We ran PBEsol on BeLiVO4 [I-4] and found that its E_f is -2.52 eV/atom. We ran r2SCAN+rVV10 on Sc5SbAs4 [Immm] and found that its E_f is -1.51 eV/atom.